Computed values

| Compound | Symmetry | Theory | Result |
|---|---|---|---|
| 2H-WTe$_2$ | - | r2SCAN with independent particles and HSE06's gap | difference in optical absorption threshold between polarizations 0.35 eV; ε$_∞$ (IPA) 14.54; photovoltaic efficiency limit for an absorber thickness of 500 nm 25.2 %; optical absorption coefficient α at 589 nm 24.13 per μm |
| HgGeS | Pmmn | r2SCAN+rVV10, for the best-conducting or the mean polarisation | photon energy at which the interband ε$_2$ reaches 1 for the best-conducting or the mean polarization 0.85 eV |